We ran HISS on monoclinic Ga$_{2}$Si$_{2}$O$_{7}$ (C2/m) and found that its calculated direct band gap is 6.893 eV.

We ran r2SCAN meta-GGA on the (001) surface plane of orthorhombic barium silver hafnium selenide BaAg$_{2}$HfSe$_{4}$ (I222) (film 12.8 angstroms in thickness) and found that its calculated direct band gap is 1.565 eV.